According to mBJ, the v$_{Si}$[0] defect in Ge$_2$SiN$_4$ (No. 9) (28-atom cell) has a net μ$_{spin}$ per cell of 4 Bohr magnetons and a maximum spin magnetic moment on a single atom of 0.592 Bohr magnetons.

According to GGA-PBEsol, the RuIr (110) surface (No. 123) (11.4 Å film) has a workfunction of 5.38 eV.

At the GGA-PBEsol level, FeW (No. 221) shows a total magnetic moment per atom of 0.87 Bohr magnetons per atom.

At the GGA-PBEsol level, the AlB$_2$N$_3$ (010) surface (No. 9) (4.0 Å film) shows a surface energy σ of 2.63 J/m².

At the GGA-PBE level, a (110) film of LiZnP (about 14 Å thick, with In for the outermost Li) shows an E$_{vac}$ − E$_{CBM}$ of 3.04 eV.

According to GGA-PBE, the ZrTiN$_2$ (100) surface (No. 59) (7.7 Å film) has a workfunction of 3.53 eV.

At the MACE-MPA-0 (machine-learned potential) level, LaNdZr$_2$O$_7$ (No. 74) shows a ΔH$_{mix}$ relative to Nd$_2$Zr$_2$O$_7$ (Fd-3m) and La$_2$Zr$_2$O$_7$ (Fd-3m) of 0.185 meV atom⁻¹.

According to GGA-PBE, the P$_{Se}$ defect (next to 3 Sn) in HfSn$_3$Se$_8$ (No. 166) (1 in 16) (remark: doubtful) has an electronic DOS in a window of about ±0.4 eV centered on the Fermi energy of 0.312 states/eV per atom.

According to GGA-PBE, the MoReS$_2$Te$_2$ (110) surface (No. 44) (10.2 Å film) has a surface energy σ of 0.41 J/m².

According to GGA-PBEsol, a 2D slab of Mo$_2$TeS$_3$ has an E$_{form}$ of -0.79 eV atom⁻¹.

At the GGA-PBEsol level, the (0001) surface of InGaO3 (R-3) (14.1 Å film) shows a surface energy σ of 1.19 J/m².

At the r2SCAN+D3(BJ) level, the P$_{Sb}$ defect in Al$_4$SbAs$_3$ (No. 215) (1 in 4) (remark: doubtful: it includes the strain energy of another functional's geometry) shows a substitution energy E$_{sub}$ of -1.27 eV.

According to HSE06@PBE, C substituting for N (next to 3 Si) in Ge3Si3N8 (R3) (1 in 16) has a theoretical HOMO-LUMO gap of 2.205 eV, a net μ$_{spin}$ per cell of 1 Bohr magnetons and a maximum spin magnetic moment on a single atom of 0.218 Bohr magnetons.

According to GGA-PBEsol, the v$_{Se}$[0] defect in TlAlSSe (No. 160) (28-atom cell, from the pure elements) has a ΔE$_f$ of 1.83 eV.

According to SevenNet-0 (machine-learned potential), Ag3InBi2O6 (C2/m) has an E$_{form}$ of -0.90 eV atom⁻¹.

At the PBEsol+D3(BJ) level, the (11-20) surface of CdHgTe2 (P3m1) (9.2 Å film) shows an ionization energy of 5.21 eV.